DFT results

Task: estimate the SevenNet-l3i5 (machine-learned potential) result for Mo₂Co₃Si₄ (space group Imm2, No. 44).
Answer: Voigt–Reuss–Hill shear modulus 42.68 GPa, Hill-averaged Young's modulus 118.1 GPa, polycrystalline Poisson's ratio ν (Hill average) 0.383, speed of sound (longitudinal, polycrystalline) 5.914 km/s, polycrystalline transverse sound velocity 2.573 km/s and θD from elastic constants 361.0 K

Task: estimate the PET-OMat-S (machine-learned potential) result for Ti₅MoSi₄ (space group P4/m, No. 83).
Answer: Voigt–Reuss–Hill shear modulus 107.9 GPa, Hill-averaged Young's modulus 262.9 GPa, elastic constant C11 316.4 GPa, elastic constant C12 92.06 GPa, elastic constant C13 92.32 GPa and elastic constant C33 228.3 GPa